{"formula": "Pt5MgAs", "sg": "P4/mmm", "case": "crystal structure from r2SCAN", "xc": "LAK + Boltzmann transport with a constant mean free path", "remark": "not checked against measurements", "transverse orbital magnetoresistance Δρ/ρ (averaged over three axes, with field times mean free path at 100 T nm) [%]": 1.4, "transverse orbital magnetoresistance Δρ/ρ (averaged over three axes, with field times mean free path at 1000 T nm) [%]": 31, "longitudinal orbital magnetoresistance Δρ/ρ (averaged over three axes, with field times mean free path at 100 T nm) [%]": 0.48, "longitudinal orbital magnetoresistance Δρ/ρ (averaged over three axes, with field times mean free path at 1000 T nm) [%]": 12}
{"formula": "YB2C2", "sg": "P4/mbm", "case": "crystal structure from r2SCAN", "xc": "HSE06 + Boltzmann transport with a constant mean free path", "remark": "not checked against measurements", "transverse orbital magnetoresistance Δρ/ρ (averaged over three axes, with field times mean free path at 100 T nm) [%]": 0.52, "transverse orbital magnetoresistance Δρ/ρ (averaged over three axes, with field times mean free path at 1000 T nm) [%]": 18, "longitudinal orbital magnetoresistance Δρ/ρ (averaged over three axes, with field times mean free path at 100 T nm) [%]": 0.19, "longitudinal orbital magnetoresistance Δρ/ρ (averaged over three axes, with field times mean free path at 1000 T nm) [%]": 7.1}
{"formula": "L12 LiAl3", "case": "crystal structure from r2SCAN", "xc": "r²SCAN + Boltzmann transport with a constant mean free path", "remark": "not checked against measurements", "transverse orbital magnetoresistance Δρ/ρ (averaged over three axes, with field times mean free path at 100 T nm) [%]": 0.66, "transverse orbital magnetoresistance Δρ/ρ (averaged over three axes, with field times mean free path at 1000 T nm) [%]": 26, "longitudinal orbital magnetoresistance Δρ/ρ (averaged over three axes, with field times mean free path at 100 T nm) [%]": 0.22, "longitudinal orbital magnetoresistance Δρ/ρ (averaged over three axes, with field times mean free path at 1000 T nm) [%]": 7.2}
{"formula": "Rh5Ca2B4", "sg": "Fmmm", "case": "relaxed using the r2SCAN functional, a the shortest axis and c the longest", "xc": "PBEsol + Boltzmann transport with a constant mean free path", "remark": "not checked against measurements", "transverse orbital magnetoresistance Δρ/ρ (averaged over three axes, with field times mean free path at 100 T nm) [%]": 1.5, "transverse orbital magnetoresistance Δρ/ρ (averaged over three axes, with field times mean free path at 1000 T nm) [%]": 37, "longitudinal orbital magnetoresistance Δρ/ρ (averaged over three axes, with field times mean free path at 100 T nm) [%]": 0.78, "longitudinal orbital magnetoresistance Δρ/ρ (averaged over three axes, with field times mean free path at 1000 T nm) [%]": 17}
{"formula": "IrYSi", "sg": "Pnma", "case": "geometry optimized at the r²SCAN level, axis convention b < a < c", "xc": "r²SCAN + SOC + Boltzmann transport with a constant mean free path", "remark": "not checked against measurements", "transverse orbital magnetoresistance Δρ/ρ (averaged over three axes, with field times mean free path at 100 T nm) [%]": 0.89, "transverse orbital magnetoresistance Δρ/ρ (averaged over three axes, with field times mean free path at 1000 T nm) [%]": 32, "longitudinal orbital magnetoresistance Δρ/ρ (averaged over three axes, with field times mean free path at 100 T nm) [%]": 0.22, "longitudinal orbital magnetoresistance Δρ/ρ (averaged over three axes, with field times mean free path at 1000 T nm) [%]": 7.9}
{"formula": "Os8Y3B6", "sg": "Fmmm", "case": "relaxed using the r2SCAN functional, a the shortest axis and c the longest", "xc": "r²SCAN + Boltzmann transport with a constant mean free path", "remark": "not checked against measurements", "transverse orbital magnetoresistance Δρ/ρ (averaged over three axes, with field times mean free path at 100 T nm) [%]": 3.9, "transverse orbital magnetoresistance Δρ/ρ (averaged over three axes, with field times mean free path at 1000 T nm) [%]": 80, "longitudinal orbital magnetoresistance Δρ/ρ (averaged over three axes, with field times mean free path at 100 T nm) [%]": 1.8, "longitudinal orbital magnetoresistance Δρ/ρ (averaged over three axes, with field times mean free path at 1000 T nm) [%]": 28}
{"formula": "Sn2AgLi2", "sg": "I4_1/amd", "case": "crystal structure from r2SCAN", "xc": "LAK + Boltzmann transport with a constant mean free path", "remark": "not checked against measurements", "transverse orbital magnetoresistance Δρ/ρ (averaged over three axes, with field times mean free path at 100 T nm) [%]": 1.9, "transverse orbital magnetoresistance Δρ/ρ (averaged over three axes, with field times mean free path at 1000 T nm) [%]": 45, "longitudinal orbital magnetoresistance Δρ/ρ (averaged over three axes, with field times mean free path at 100 T nm) [%]": 0.65, "longitudinal orbital magnetoresistance Δρ/ρ (averaged over three axes, with field times mean free path at 1000 T nm) [%]": 9.3}
{"formula": "SrZnSb2", "sg": "Pnma", "case": "r2SCAN structure, axes b < c < a", "xc": "HSE06 + Boltzmann transport with a constant mean free path", "remark": "not checked against measurements; without dispersion, so weakly bound layers or chains may lie too far apart; its Fermi surface is small, so slight doping could change this greatly", "transverse orbital magnetoresistance Δρ/ρ (averaged over three axes, with field times mean free path at 100 T nm) [%]": 6.9, "transverse orbital magnetoresistance Δρ/ρ (averaged over three axes, with field times mean free path at 1000 T nm) [%]": 200, "longitudinal orbital magnetoresistance Δρ/ρ (averaged over three axes, with field times mean free path at 100 T nm) [%]": 0.57, "longitudinal orbital magnetoresistance Δρ/ρ (averaged over three axes, with field times mean free path at 1000 T nm) [%]": 6.0}
{"formula": "AgCu4Zr", "sg": "F-43m", "case": "crystal structure from r2SCAN", "xc": "HSE06 + Boltzmann transport with a constant mean free path", "remark": "not checked against measurements", "transverse orbital magnetoresistance Δρ/ρ (averaged over three axes, with field times mean free path at 100 T nm) [%]": 0.76, "transverse orbital magnetoresistance Δρ/ρ (averaged over three axes, with field times mean free path at 1000 T nm) [%]": 27, "longitudinal orbital magnetoresistance Δρ/ρ (averaged over three axes, with field times mean free path at 100 T nm) [%]": 0.54, "longitudinal orbital magnetoresistance Δρ/ρ (averaged over three axes, with field times mean free path at 1000 T nm) [%]": 14}
{"formula": "LaOsGe3", "sg": "I4mm", "case": "r2SCAN structure", "xc": "LAK + Boltzmann transport with a constant mean free path", "remark": "not checked against measurements", "transverse orbital magnetoresistance Δρ/ρ (averaged over three axes, with field times mean free path at 100 T nm) [%]": 0.54, "transverse orbital magnetoresistance Δρ/ρ (averaged over three axes, with field times mean free path at 1000 T nm) [%]": 25, "longitudinal orbital magnetoresistance Δρ/ρ (averaged over three axes, with field times mean free path at 100 T nm) [%]": 0.17, "longitudinal orbital magnetoresistance Δρ/ρ (averaged over three axes, with field times mean free path at 1000 T nm) [%]": 7.2}
{"formula": "δ-Ga", "case": "crystal structure from r2SCAN", "xc": "PBEsol + Boltzmann transport with a constant mean free path", "remark": "not checked against measurements", "transverse orbital magnetoresistance Δρ/ρ (averaged over three axes, with field times mean free path at 100 T nm) [%]": 12, "transverse orbital magnetoresistance Δρ/ρ (averaged over three axes, with field times mean free path at 1000 T nm) [%]": 150, "longitudinal orbital magnetoresistance Δρ/ρ (averaged over three axes, with field times mean free path at 100 T nm) [%]": 6.7, "longitudinal orbital magnetoresistance Δρ/ρ (averaged over three axes, with field times mean free path at 1000 T nm) [%]": 63}
{"formula": "Mg2Ir5ZnB2", "sg": "P4/mbm", "case": "r2SCAN structure", "xc": "PBEsol + Boltzmann transport with a constant mean free path", "remark": "not checked against measurements", "transverse orbital magnetoresistance Δρ/ρ (averaged over three axes, with field times mean free path at 100 T nm) [%]": 5.3, "transverse orbital magnetoresistance Δρ/ρ (averaged over three axes, with field times mean free path at 1000 T nm) [%]": 120, "longitudinal orbital magnetoresistance Δρ/ρ (averaged over three axes, with field times mean free path at 100 T nm) [%]": 4.3, "longitudinal orbital magnetoresistance Δρ/ρ (averaged over three axes, with field times mean free path at 1000 T nm) [%]": 73}